According to r2SCAN with a full core hole, a hydroxyl's O at interstitial H (charge +1) in non-crystalline In–Ga–Zn oxide with [In]:[Ga]:[Zn] = 3:1:1 (remark: such values missed their lab check; a learned potential made the glass; some sites aren't minima in HSE06; some sites include a lasting rearrangement of the glass) has a ⟨ΔE_centroid⟩ (O K-edge XAS, same atom with defect minus without, mean over 32 sites) of 0.98 eV, a ΔE_centroid (O K-edge XAS, same atom with defect minus without, min over 32 sites) of 0.59 eV, an O K-edge XANES centroid shift vs. the same atom without the defect (max of 32 sites) of 1.60 eV, a 1σ width of the distribution of O K-edge absorption centroid shifts over 32 sites of 0.21 eV, a mean O K-edge XAS centroid shift for the 5 sites bonded to 2 In and 1 Zn, relative to the same atom in the defect-free structure of 1.02 eV and an O K-edge XANES centre-of-gravity shift relative to the defect-free host at the same atom, averaged over the 13 sites coordinated by 3 In of 0.96 eV.